Calculated properties

Crystal, Space group, Case, Functional, Theoretical band gap Eg [eV]
Li2LaAlO4, I-42m, -, DFT-HSE06, 6.61
Co3Ni, Pm-3m, external pressure of 4.5 GPa, DFT-HSE06, 0.00
Hg3Zn4Se7, R3, in the Cd3Zn4Se7 lattice, DD-PBE0, 0.92
Ag10InSn, C2/m, +3% biaxial strain in the (001) plane, DFT-HSE06, 0.00